Simulation summary

Calculations on gaseous Rh(CH2CHCH2)Cl2(CO)2 with ωB97X-D3(BJ) yield an electric dipole moment of 1.67 D.

Calculations on gaseous Ti(C13H19)2 (C13H19 has SMILES C=C(C)[CH-]C1=CCC2CC1C2(C)C) (from the crystal with space group P212121, 8 formula units per primitive cell) with rev-vdW-DF2 yield an electric dipole moment of 0.08 D and a ⟨Ti–C⟩ of 2.261 Å.

With rev-vdW-DF2, we obtain for gaseous Mn(hfac)2(H2O)2 (from the crystal with space group C2/c, 2 formula units per primitive cell, an ordered model of a disordered crystal) an electric dipole moment of 4.34 D and a ⟨Mn–O⟩ of 2.140 Å.

Calculations on gaseous Cr(C11H12O)(CO)3 (C11H12O has SMILES C=C(C)C1Cc2ccccc2O1) (from the crystal with space group P43212, 8 formula units per primitive cell) with rev-vdW-DF2 yield an electric dipole moment of 6.36 D and a ⟨Cr–C⟩ of 2.090 Å.

With ωB97X-D3(BJ), we obtain for gaseous Mo(SiF3)F4 an electric dipole moment of 0.63 D.

Calculations on gaseous Hf(OH)3Cl with ωB97X-D3(BJ) yield an electric dipole moment of 3.66 D.

With ωB97X-D3(BJ), we obtain for gaseous Hf(OSiF(OSiH3)2)(MeCp)(CH3)2 an electric dipole moment of 2.07 D.

Calculations on gaseous Pt(MeCp)(CH3)F2 with ωB97X-D3(BJ) yield an electric dipole moment of 7.55 D.

With ωB97X-D3(BJ), we obtain for gaseous Ga(C2H5)2(NH2) an electric dipole moment of 0.04 D.

With ωB97X-D3(BJ), we obtain for gaseous Hf(N(CH3)2)3(C2H5) an electric dipole moment of 1.31 D.

Calculations on gaseous W(CH3)5(OH) with ωB97X-D3(BJ) yield an electric dipole moment of 1.18 D.

With ωB97X-D3(BJ), we obtain for gaseous Ir(CH3NC(CH2)NCH3)(CO)2 an electric dipole moment of 4.69 D.

With ωB97X-D3(BJ), we obtain for gaseous Nb((CH3)3CN)(N(CH3)2)2(CH3O) an electric dipole moment of 0.18 D.